Simulation summary

With DFT-PBEsol, we obtain for Fe<sub>2</sub>MnNi<sub>3</sub> (C2/m) a volume of 10.6 Å³/atom. Calculations on Mg2Zn3O5 (Imm2) with DFT-PBEsol yield a mean electron effective mass of 0.24 m_e.